Calculations on TiIrO4 (space group Pmmm) with SevenNet-l3i5 (machine-learned potential) yield an enthalpy of formation of -1.86 eV per atom.
With r²SCAN, we obtain for AgK₅O₂Te (space group P4/mmm) an enthalpy of formation of -1.17 eV per atom.
With PBEsol, we obtain for As₃SnZn₂ (space group Cm) (Cm order) an enthalpy of formation of -0.07 eV per atom.
Calculations on AuSbSn (space group F4̄3m) with RPA@r2SCAN yield an enthalpy of formation of 0.05 eV per atom.
With r²SCAN, we obtain for Ni₂W (space group C2/m) an enthalpy of formation of 0.06 eV per atom.
With r2SCAN+rVV10, we obtain for BaI₄V (space group P2/m) (remark: doubtful: it includes the strain energy of another functional's geometry) an enthalpy of formation of -1.61 eV per atom.
Calculations on SnHg2Zn3Se6 (space group C2) with r²SCAN (remark: doubtful: it includes the strain energy of another functional's geometry) yield an enthalpy of formation of -0.38 eV per atom.
Calculations on HfWS3Se (space group R3m) with SCAN+rVV10 (remark: doubtful: it includes the strain energy of another functional's geometry) yield an enthalpy of formation of -1.10 eV per atom.
With MACE-MPA-0 (machine-learned potential), we obtain for Cd₅MgS₃Te₃ (space group P3m1) an enthalpy of formation of -0.61 eV per atom.
With MACE-MPA-0 (machine-learned potential), we obtain for KLuO₂ (space group P6₃/mmc) an enthalpy of formation of -2.97 eV per atom.
Calculations on Hf₂NiPtSi₂ (space group R3m) with PET-OMat-S (machine-learned potential) yield an enthalpy of formation of -0.89 eV per atom.
Calculations on BaCaPb (space group P4/nmm) with rVV10 yield an enthalpy of formation of -0.57 eV per atom.